Calculated properties

- one Ag atom adsorbed on a monolayer of h-BN: transition-state theory on rev-vdW-DF2 (remark: the same calculation in r2SCAN+rVV10 missed its lab check on barriers; the search for paths was incomplete; the saddle is unconfirmed; the prefactor is assumed, and may be tenfold off; only a scale, as the barrier is under 3 kT) single-path hopping rate in the most favourable direction at 25 °C 5.5e+12 s⁻¹, single-path hopping rate in the most favourable direction at 100 °C 7.1e+12 s⁻¹, single-path hopping rate in the most favourable direction at 250 °C 1e+13 s⁻¹, single-path hopping rate in the most favourable direction at 400 °C 1.3e+13 s⁻¹
- wurtzite AlN (space group P63mc), Sn on Al's site, charge 0, spin 1/2, about Cs symmetry, nucleus: Sn with 4 N at 2.10 to 2.16 Å, part of the defect and with the most spin: HSE06 hybrid DFT (remark: this charge is never the stable one; the isotropic part lacks core polarization) isotropic ¹¹⁹Sn hyperfine coupling constant A_iso -10741 MHz, ¹¹⁹Sn dipolar hyperfine coupling T (A∥ = a_iso + 2T) -112 MHz
- TaN(100) (cubic, clean, distorted), C atom (bonded to 3 H and C; one of 8 alike) of intact adsorbed Ti(OiPr)4, coverage = 0.65/nm2: r2SCAN ΔSCF on r2SCAN+rVV10 geometries (remark: not checked against measurements; the thin slab distorts; the surface is metastable, as it has a lower form; the slab is probably too thin, so it may be 0.4 eV off) initial-state part of the C 1s shift (relative to C bonded to 3 H and C in gaseous Ti(OiPr)4, after adding the adsorbate-free surface's work function) 0.81 eV
- gas-phase ion-pair formation e⁻ + Co(EtCp)F → CoF⁻ + EtCp⁺ + e⁻: PBE0-D3(BJ)//ωB97X-D3(BJ) (remark: not checked against measurements; a ground state's spin is unsure) thermochemical threshold Eth(0 K) 9.84 eV
- NH2/NH-terminated a-Si3N4 (4.3 NH2 nm⁻², 4.3 NH nm⁻²), etch step (*N)2(*NH)SiF + HF(g) + NH3(g) → (*N)2SiF2 + *NH2 + NH3(g) (HF breaking the Si-N back bond (to *NH), with NH3 as the proton's relay), at the Si atom initially bonded to one F (1.61 Å) and three N (1.70, 1.78, 1.82 Å), 1.70 Å bond cleaved, 1.16 nm² surface cell: r2SCAN+rVV10 (remark: one patch of a glass that a learned potential made; one site of one small amorphous model; other bonds change too; the saddle covers only a later part of the step; the saddle may be that of another motion; the surface is metastable, as it has a lower form) change in outward dipole moment per cell from the initial surface to the transition state -0.33 e Å, Hirshfeld (stockholder) charge of the reacting silicon atom in the activated complex 0.56 e, Hirshfeld (stockholder) charge of the reacting fluorine atom in the activated complex -0.19 e
- nickel at a coherent Σ3 (111)[1-10] twin boundary in face-centered cubic rhodium, taking the place of rhodium atoms, 3.2 solute atoms per square nanometre: PBEsol + Landauer transport (remark: the same calculation in r2SCAN missed its lab check on pure metals' clean boundaries; what a magnetic solute adds depends strongly on the functional; the functionals differ on the solute's moment; may not be converged; its magnetic state is unsure) change in specific resistance relative to the clean grain boundary 0.0689 fΩ m², resistance-area product 0.147 fΩ m², mean reflection coefficient for electrons 24.4 %, conductance per area from the Landauer formula 1.663 ×10¹⁵ S/m²
- 4H-SiC (space group P63mc), Be on Si's site next to interstitial F, 4H polytype, charge -1, on the Si site with 4 C at 1.89 to 1.90 Å, atom: C with 1 F at 1.46 Å and 3 Si at 1.86 to 1.88 Å, 1.5 Å from the defect: r2SCAN meta-GGA ground-state Bader charge of C -1.51 e, Bader charge difference Δq of C (defective minus pristine crystal) 1.22 e
- the reaction Ru(hfac)2(CO)2* → Ru(CF3C(O)CC(CF3)O)(hfac)(CO)2* + H* on Ru(0001) precovered with 5.0 O per nm², 1.59 nm² cell, hfac: hexafluoroacetylacetonate: rev-vdW-DF2 (remark: the barrier may be too high, as the path starts above the reactants' lowest state) length of the breaking C-H bond in the transition state 1.72 Å, magnitude of the imaginary vibrational wavenumber at the saddle point, slab kept rigid 869 1/cm, q_ads(TS), net Bader charge -1.66 e, zero-point energy correction to the forward activation energy -0.19 eV
- a-InGaZnO4 (6.9 OH/nm²), Cl atom (in Cl4Ta; bonded to Ta) of reacted TaCl5 (split into Cl4Ta (on In and O) and Cl (on Ga)), coverage = 0.86/nm2: HSE06 ΔSCF on r2SCAN+rVV10 geometries (remark: not checked against measurements; one small patch, and a learned potential made the glass; the surface is metastable, as it has a lower form; other products may be lower) ΔBE Cl 2p3/2 vs. gaseous TaCl5 reference averaged over 5 Cl atoms bonded to Ta -2.96 eV
- adsorbed H atom on the Si-terminated Mo3Si(110) surface precovered with 14.8 F atoms/nm², periodic surface cell of 1.35 square nanometres: rev-vdW-DF2 (remark: the surface itself rearranges; the layer rearranges into a lower form than its reference; may include a further rebuilding of the surface) net adsorbate charge (Bader partitioning of the electron density) -0.34 e, work function change upon adsorption, ΔΦ -0.04 eV, highest unscaled harmonic adsorbate frequency ω_max 1279 1/cm
- Ir (space group Fm-3m), (C_i–V_Ir) defect complex: DFT (PBEsol) (remark: not checked against measurements) relative formation energy of C (most stable site = 0) 0.70 eV
- free-standing (101) slab of tetragonal (P42/nmc) Hf0.5Zr0.5O2 with 5 cation layers, Miller indices referred to a 3.6 × 3.6 × 5.2 Å cell, alternating Hf and Zr planes, 3 NH3 adsorbed per 45 Å² cell on each surface: one-shot HSE06 on r2SCAN+rVV10 orbitals and geometries (remark: not checked against measurements; the bare film is only metastable; it may have no barrier to the lower form; only metastable) integral adsorption energy per NH3, starting from the uncovered film (negative for exothermic uptake) -0.757 eV
- bare hex-La2O3(0001), etch step *LaF + HF(g) → *LaF-F + H (on 1 O) (HF splitting its H-F bond; once the site has reacted with 1 HF), lateral cell size: 1.20 nm²: RPBE//r2SCAN+rVV10 (remark: not checked against measurements) E(product) − E(separated reactants) -1.12 eV, ΔE of the same dissociation, separated reactants to lowest-energy product found, bonding not necessarily as in the equation -1.60 eV
- RuTi (space group Pm-3m), Ag diffusion via vacancies, replacing titanium, with a titanium-site vacancy as its partner: RPBE on r2SCAN geometries (remark: the same calculation in r2SCAN missed its lab check; may not be converged with the cell's size; an upper bound) extrinsic diffusion activation energy (fixed vacancy concentration) 2.71 eV
- SnF4(001), reaction Sn* + 4 F* + Hacnac(g) → Sn vacancy + SnF3(acnac)(g) + HF(g) (acnac = 4-iminopent-2-en-2-olate) at a top Sn atom (originally bonded to 6 F), 1.65 nm² cell: rev-vdW-DF2//r2SCAN+rVV10 (remark: r2SCAN+rVV10 missed its lab check on which materials etch) net reaction energy per atom removed 2.72 eV
- reaction CoCl2* + Si* → CoCl* + SiCl* on Co/Si-terminated CoSi(100) precovered with 13.7 Si per nm², periodic surface cell of 1.17 square nanometres: harmonic transition-state theory on RPBE//rev-vdW-DF2 (remark: it may split as it lands; the surface itself rearranges; the barrier may be too high, as the path starts above the reactants' lowest state; a lower path, on which other bonds change too, may exist; the path may rise further; the barrier may be too low, as DFT didn't follow the whole path; only an estimate, as no saddle converged) log₁₀(k1/s⁻¹), forward step, per site with θ = 1 for each adsorbed reactant, T = 200 °C 2.6, log₁₀(k1/s⁻¹), forward step, per site with θ = 1 for each adsorbed reactant, T = 300 °C 4.5, log₁₀(k1/s⁻¹), forward step, per site with θ = 1 for each adsorbed reactant, T = 400 °C 5.8